Simulation summary

atomic H adsorbed on Al-terminated γ-TiAl(110) precovered with 3.7 CH3CH(CH3)O per nm², 1.37 nm² cell by rev-vdW-DF2 (remark: the search may have missed a lower arrangement of the layer) → shortest H–Ti bond length between adsorbate and surface 1.91 Å, shortest H–Al bond length between adsorbate and surface 1.93 Å